* low-density non-crystalline InGaZnO4 (mass density 5.53 g/cm³), O atom (neighbours Ga at 1.87 Å (which has 5 O), Zn at 1.92 Å (5 O), Ga at 1.93 Å (5 O)), defect-free, quenched sample 2, 1 eV broadening, energy scale calibrated to ZnO's measured peak: r²SCAN with half a core hole (remark: not checked against measurements; a learned potential made the glass) peak cross-section of the O K-edge absorption (1st of 3 peaks) 0.91 Mb, peak cross-section of the O K-edge absorption (2nd of 3 peaks) 1.19 Mb, peak cross-section of the O K-edge absorption (3rd of 3 peaks) 0.43 Mb